Simulation summary

formula & system & method & remark & ΔBE_initial(O 1s) vs. O bonded to 2 H in H$_2$O(g) [eV] \\
\hline
(101)-oriented α-cristobalite SiO$_2$ with 4.9 × 10¹⁴ surface OCH$_3$ groups/cm² & O atom (in HO2; bonded to H and O; donating an H bond to O) of reacted O2 (turned into HO2 (with H from the slab, on C)), coverage 0.61 per nm² & r²SCAN ΔSCF on r²SCAN+rVV10 geometries & not checked against measurements; other products may be lower & 0.85 \\